Simulation summary

Calculations on the (100) surface of Sr2CoPtO6 [I4/m] (10.5 Å film) with GGA-PBEsol yield a surface energy of 1.00 J/m².
With r²SCAN, we obtain for intermetallic MnFe$_2$Ni$_2$ [P4/mmm, tetragonal] a lattice constant a of 2.607 Å and a lattice constant c of 17.38 Å.
Calculations on a neutral tellurium-on-selenium antisite (Te$_{Se}$) in AgSeTeY [Cmm2, orthorhombic] (32-atom supercell) with HSE yield a computed widest gap near the Fermi level of 1.342 eV and a computed gap between filled and empty levels of 1.342 eV.
With MACE-MPA-0 (machine-learned potential), we obtain for TaMoRuCoRh4 [Amm2] a formation energy of -0.31 eV per atom.
With GGA-PBEsol, we obtain for a (0001)-oriented surface of intermetallic Ag$_3$Zn$_3$Al [P6$_3$/m, hexagonal] (6.7 Å thin film) a surface energy of 0.99 J/m².
Calculations on a (010) slab of iron cobalt boride (FeCo$_2$B) (about 10 Å thick, with nickel in place of the outermost cobalt) with HSEsol yield a computed band gap of 0.00 eV.
Calculations on a hafnium atom occupying a tantalum lattice site (Hf$_{Ta}$) (site 2 of 4) in AsNb$_4$P$_7$Ta$_4$ [Cm, monoclinic] (1-in-8 replacement) with r²SCAN yield a density of states within about 0.4 eV of the Fermi level of 0.291 states/eV per atom.
With SOGGA, we obtain for a neutral missing platinum atom (V$_{Pt}$) in intermetallic Pt$_3$Cu$_5$ [R$\bar{3}$m, rhombohedral] (32-atom supercell, Cu-rich conditions) (remark: doubtful: it includes the strain energy of another functional's geometry) a formation energy of 2.06 eV.